Computed values

rVV10 gives NbTaO2Br4I2 [Cm] (+1.6% uniaxial strain parallel to [001]) a lowest optical-branch frequency at the BZ center (negative for an imaginary mode) of -88.03 cm-1.
HSEsol gives TaRuAl [Imma] (remark: without LO-TO splitting) a maximum zone-center phonon frequency (no LO-TO splitting) of 528 cm-1.
DFT-PBEsol predicts that La2Co2AlSi [P4mm] has an elastic stiffness coefficient c33 of 72.72 GPa, an elastic stiffness coefficient c44 of 21.58 GPa, a Poisson's ratio (Hill) of 0.268, a polycrystalline longitudinal sound velocity of 4.166 km/s, a v_t (polycrystal) of 2.345 km/s and a Debye temperature (elastic) of 287.2 K.
PET-OMat-S (machine-learned potential) gives In2TlMn3Ti6 [Cmmm] (remark: without LO-TO splitting) a maximum zone-center phonon frequency (no LO-TO splitting) of 293 cm-1.
DFT-PBEsol gives delta′-NbN [P63/mmc] (+0.75% uniaxial strain parallel to [1-100]) a N(E) within ~0.2 eV of E_F of 0.208 states/eV per atom, an average Fermi velocity of 4.733 10⁵ m/s, an E_strained − E_unstrained of 0.966 meV/atom and a uniaxial stress (tension positive) of 3.829 GPa.
r2SCAN+D3(BJ) predicts that Pd3TeSe5 [R3] has a mass density of 7.569 g/cc, an average nearest-neighbor distance of 2.544 angstrom, a lattice parameter a of 6.574 angstrom, a c of 14.80 angstrom and a mean Pd-site bond distance (CN = 6) of 2.554 angstrom.
DFT-PBEsol predicts that ZnMgLi2N2 [R3m] ([11-20]–[1-100] shear strain: +1.5%) (remark: without LO-TO splitting) has a maximum zone-center phonon frequency (no LO-TO splitting) of 551 cm-1.
MACE-MPA-0 (machine-learned potential) predicts that AlAgRu4Mo2 [R-3m] has a lowest optical-branch frequency at the BZ center (negative for an imaginary mode) of 96.65 cm-1.
DFT (LDA) predicts that HP3-SiS2 ((110) in-plane biaxial strain of +1.6%, no out-of-plane cell relaxation) has an E_strained − E_unstrained of 2.968 meV/atom and an average in-plane stress (tensile positive) of 1.389 GPa.
DFT-PBEsol predicts that ZnCoRhTa [I-4m2] (P = 10 GPa) has a N(E) within ~0.2 eV of E_F of 0.356 states/eV per atom and an average Fermi velocity of 5.376 10⁵ m/s.
BLYP predicts that ordered Mg0.5Hg0.5Te [P-4m2] ((001) in-plane biaxial strain of +1%, no out-of-plane cell relaxation) has a theoretical bandgap of 0.48 eV.
DFT-r2SCAN predicts that Ta4GeSiN2 [P-6m2] has a N(E) within ~0.2 eV of E_F of 0.392 states/eV per atom.
DFT-PBEsol predicts that Lu2La4O9 [P-3m1] has a static dielectric constant ε_0 of 24.1.
GFN1-xTB (tight binding) gives Si2Ge3C [Imm2] a bulk modulus B_0 of 90 GPa.
DFT-PBEsol predicts that Na6OPo2 [P-3m1] has a heat of formation of -0.91 eV per atom.
DFT-r2SCAN gives NaK3N4Br2 [Cm] a heat of formation of -0.86 eV per atom.